formula & symmetry & method & magnetization M [Bohr magnetons per atom] \\
\hline
Sc$_2$CoAgC & P4/mmm & r2SCAN & 0.0 \\